We ran MS1 on the (010) surface of TiCoP (space group Pnma) (5.3 Å film) and found that its workfunction is 4.25 eV.

When Fe<sub>2</sub>CoAl (space group #216) is calculated with EAM (force field), the G<sub>H</sub> is 70.70 GPa, the Young's modulus E in the Hill approximation is 183.2 GPa, the C<sub>11</sub> is 209.4 GPa, the C<sub>12</sub> is 119.1 GPa, the C<sub>44</sub> is 95.52 GPa and the Voigt-Reuss-Hill Poisson ratio ν<sub>VRH</sub> is 0.295.

We ran LDA on a (111)-oriented slab of TiAl<sub>3</sub> (t ≈ 9 Å, outermost Al atoms replaced with Ir) and found that its density of states N(E) averaged over approximately E<sub>F</sub> ± 0.2 eV is 0.765 states/eV per atom.

We ran vdW-DF3-opt1 on KTlS (space group #11) and found that its computed lowest direct bandgap is 1.721 eV.

When MgSc2Pd3 (space group P-3m1) is calculated with r²SCAN, the formation energy per atom is -0.88 eV/atom.

We ran WC on SnGe<sub>4</sub> (space group #8) and found that its density of states N(E) averaged over approximately E<sub>F</sub> ± 0.4 eV is 0.053 states/eV per atom.

When a neutral Ge vacancy in CuGeAsTe (space group R3m) (28-atom cell, from the pure elements) is calculated with r²SCAN+SOC (remark: doubtful: it includes the strain energy of another functional's geometry), the energy of formation is 0.89 eV.

We ran PET-OMAD-S (machine-learned potential) on MoPd<sub>5</sub> (space group #189) and found that its G<sub>H</sub> is 72.06 GPa, its Young's modulus E in the Hill approximation is 195.2 GPa, its C<sub>11</sub> is 326.7 GPa, its C<sub>12</sub> is 177.9 GPa, its C<sub>13</sub> is 155.8 GPa and its C<sub>33</sub> is 381.9 GPa.

When Co<sub>2</sub>ZnSi (space group #65) is calculated with r²SCAN+rVV10, the V/N is 10.7 Å³/atom.

We ran GGA-PBEsol on the (100) surface of ZrTaAg (space group P4/nmm) (6.8 Å film) and found that its density of states N(E) averaged over approximately E<sub>F</sub> ± 0.2 eV is 1.176 states/eV per atom.

When Pd<sub>3</sub>CuZn<sub>2</sub> (space group #123) is calculated with r²SCAN, the density of states N(E) averaged over approximately E<sub>F</sub> ± 0.4 eV is 0.270 states/eV per atom.

We ran LDA on a Zr<sub>3</sub>Ti<sub>2</sub>Zn(110) slab (space group #123) (4.3 Å thick layer) (remark: doubtful: it includes the strain energy of another functional's geometry) and found that its surface energy σ is 1.60 J m-2.

When a ScHfRuCo(110) slab (space group #216) (6.7 Å thick layer) is calculated with HISS+SOC, the workfunction is 4.05 eV.

When KAlSeS (space group #5) is calculated with MVS, the computed band gap is 4.28 eV.

When Sc4Si3GeO14 (space group P1) is calculated with HLE16, the electron band mass is 4.49 m_0.

We ran GGA-PBEsol on BeMgGe<sub>2</sub>N<sub>4</sub> (space group #40) and found that its V/N is 10.5 Å³/atom.